First-principles data

Task: estimate the r²SCAN+rVV10 result for one Pd atom on free-standing monolayer 1T-HfS2 with one S vacancy in the upper face (where it lands from below) (remark: this method missed its lab check).
Answer: z coordinate relative to the sheet's mid-plane -1.55 Å

Task: estimate the harmonic transition-state theory on rev-vdW-DF2 result for the reaction AlH(CH₃)₂I* + TiI₃* → Ti(CH₃)I₃* + AlH(CH₃)I* on the Al-terminated Al₃Ti(110) surface (remark: this method missed its lab check on barriers).
Answer: lg(k_rev/s⁻¹) at 300 °C, site-normalised, unit coverages 6.4

Task: estimate the r²SCAN+rVV10 result for the etch step (*O)SiF3 + MeOH(g) → *OH + SiF3(OCH3)(g) (MeOH breaking the last Si-O back bond; once the site has reacted with 2 HF) on amorphous SiO2 with 4.1 OH per nm² (at the Si that starts bonded to F at 1.56, F at 1.57, F at 1.57 and O at 1.60 Å, whose 1.60 Å bond breaks, 1.45 nm² cell) (remark: this method missed its lab check on barriers; one patch of a glass that a learned potential made; one site of one small amorphous model; the surface is metastable, as it has a lower form).
Answer: ΔE‡ relative to the adsorbed reactants 1.21 eV, E(TS) − E(separated reactants) 0.44 eV and E(TS) − E(adsorbed products) 0.78 eV

Q: What does r²SCAN give for a Ga atom (bonded to 4 O at 1.84 to 1.87 Å) (the lower in coupling of 2 such) in amorphous In-Ga-Zn oxide (In:Ga:Zn = 2:2:1) (defect-free, quenched sample 8) (remark: such values missed their lab check; a learned potential made the glass)?
A: The nuclear quadrupole coupling constant C_Q of ⁷¹Ga is 6.3 MHz and the asymmetry parameter of the nuclear quadrupole interaction is 0.87.

Task: estimate the r²SCAN+rVV10 result for a free-standing (01-12) film of 8 cation layers cut from α (corundum, R-3c) Ga2O3 (indexed on a 5.0 × 5.0 × 13.4 Å cell, with 3 H2O taken up on each face per 27 Å² cell) (remark: not checked against measurements).
Answer: relative change in interlayer spacing from the bulk value for cation layers 1 and 2 (layer 1 at the surface, mean of the two faces) 6.6 %, relative change in interlayer spacing from the bulk value for cation layers 2 and 3 (layer 1 at the surface, mean of the two faces) -1.4 %, relative change in interlayer spacing from the bulk value for cation layers 3 and 4 (layer 1 at the surface, mean of the two faces) 0.3 % and relative change in interlayer spacing from the bulk value for cation layers 4 and 5 (layer 1 at the surface, mean of the two faces) -0.2 %

Task: estimate the r²SCAN+rVV10 result for polar orthorhombic (Pca21) ZrO2 with Dy on 6.25% of the cation sites and compensating vacancies on 1.56% of the O sites (stress-free, one quasi-random Zr30Dy2O63 cell, lowest unconstrained path found for polarization reversal in 32 formula units) (remark: not checked against measurements).
Answer: polarization switching barrier 28.1 meV per formula unit

Task: estimate the r²SCAN result for LaNiSb (lanthanum nickel antimonide) (P6₃/mmc, hexagonal) (r2SCAN structure).
Answer: product of bulk resistivity and electron mean free path for current along a, with constant mean free path 31.8 ×10⁻¹⁶ Ω m², ρ₀λ product along c (constant mean free path approximation) 78.4 ×10⁻¹⁶ Ω m² and resistivity times electron mean free path (same λ for all states, from the directional mean of the conductivity) 39.6 ×10⁻¹⁶ Ω m²

Task: estimate the r²SCAN with HSE06 band edges + a polaron self-interaction correction result for Nb_Si in 3C-CSi (F4̄3m, cubic).
Answer: zero-phonon transition energy for hole capture by the q = 0 defect 2.05 eV, E_rel (h⁺ capture at q = 0) 0.29 eV, average vibrational quantum for hole capture by a center of charge 0 84 meV, HR factor S, lower limit (h⁺ capture, charge state 0) 3.5, classical nonradiative hole-trapping barrier (defect charge 0 before capture) 2.63 eV and full width at half maximum of the emission band at 300 K for hole capture at charge 0 0.38 eV